compound, space group, method, result
Zr2CoNi, P-1, DFT (r2SCAN), 400–700 nm absorption cross section per volume of a sphere in water in the small-particle limit 13 μm²/μm³; 700–1350 nm absorption cross section per volume of a sphere in water in the small-particle limit 4.2 μm²/μm³
platinum dioxide, R3̄m, r2SCAN+rVV10, cohesive energy E_c including the spin-orbit interaction 4.34 eV/atom
PrAgAl₂, R3̄m, DFT (r2SCAN), bulk modulus 83 GPa
BaPu₂Cl₈, Cm, r2SCAN+U, principal EFG component V_zz at the Ba site 6.22 ×10²¹ V/m²; quadrupole asymmetry parameter for barium 0.57; absolute value of the nuclear quadrupole coupling constant of barium 35.5 MHz; position of the highest-frequency peak in the barium NQR spectrum 18.7 MHz
TlPmGeBr₆, P312, r2SCAN+rVV10 shifted to the HSE06 gap, ordinary refractive index at 589 nm 2.18; RI at 589 nm (along c) 2.14
Cs₂NaNiCl₆, P3̄m1, DFT (r2SCAN), Curie temperature (Tc) 101 K; mean-field ordering temperature 210 K; Curie–Weiss θ 210 K; magnon bandwidth W 164 meV
Co₂Ti₃W(PO₄)₆, R3, r2SCAN+U, "effective mass of holes in the a–b plane 49 m_0; m*_h,∥c 14 m_0"
Li2MgHgF8, Cmmm, r2SCAN shifted to the HSE06 gap, refractive index n (λ → ∞) 2.29; electronic dielectric constant 5.22; refractive index n (λ = 589 nm) 3.71; long-wavelength birefringence 0.195; birefringence at a wavelength of 589 nm 3.673; direct optical absorption onset E_onset at 1 μm⁻¹ 1.60 eV
V2CrCo3Ga2, Pn-3m, DFT (r2SCAN), electron occupation of the 3d subshell per vanadium atom 3.9; barycentre of the filled part of the V 3d band referenced to the Fermi energy -2.22 eV; electron occupation of the 3d subshell per chromium atom 5.2; barycentre of the filled part of the Cr 3d band referenced to the Fermi energy -2.05 eV; electron occupation of the 3d subshell per cobalt atom 7.9; barycentre of the filled part of the Co 3d band referenced to the Fermi energy -2.10 eV
Tl6In3Br14, P3, hybrid DFT (HSE06), computed minimum vertical gap between the valence and conduction bands 0.93 eV; computed energy gap including spin-orbit interaction 0.87 eV
Y₈PSe₃S₄, R3̄m, DFT (r2SCAN), volume 22.4 Å^3/atom
SrPdS2, Cmcm, DFT (r2SCAN), pressure derivative of the band gap -105 meV/GPa; computed V(dE_g/dV) 4.80 eV; computed a_V (lowest direct gap) 4.78 eV; bulk modulus B 45.9 GPa